compound & space group & system & theory & remark & defect formation energy [eV] \\
\hline
SrBi2O6 & P-31m & neutral H interstitial, 27-atom cell, from the pure elements & PET-OMat-S (machine-learned potential) & - & -1.33 \\
lanthanum tin germanide (La$_5$SnGe$_2$) & Fmmm & neutral Sn monovacancy (VSn), 32-atom cell, from the pure elements & r²SCAN+SOC & - & 3.54 \\
lead aluminum tantalum oxide (Pb$_2$AlTaO$_6$) & R$\bar{3}$ & neutral O monovacancy (VO), 40-atom cell, from the pure elements & BLYP & doubtful: it includes the strain energy of another functional's geometry & 5.62 \\
SbSI & C2/m & neutral Sb-on-I antisite, 36-atom cell, from the pure elements & HSE06+D3(BJ) & doubtful: it includes the strain energy of another functional's geometry & 2.63 \\
beryllium lead zinc sulfide (BePbZn$_6$S$_8$) & Cm & neutral Be-on-Zn antisite defect (BeZn) (site 3 of 6), 32-atom cell, from the pure elements & DFT-PBEsol & - & -0.33 \\
MgY$_2$In$_9$ intermetallic & P4/mmm & neutral Y monovacancy (VY), 24-atom cell, from the pure elements & DFT-HSE06 & doubtful: it includes the strain energy of another functional's geometry & 2.29 \\
Ga$_5$Al$_2$PAs$_6$ & I$\bar{4}$m2 & neutral P-on-As antisite defect (PAs) (site 2 of 3), 28-atom cell, from the pure elements & DFT-PBEsol & - & -0.14 \\
Sc$_2$CoAl$_3$ intermetallic & P6$_3$/mmc & neutral Al-on-Co antisite defect (AlCo), 36-atom cell, from the pure elements & AM05 & doubtful: it includes the strain energy of another functional's geometry & 0.33 \\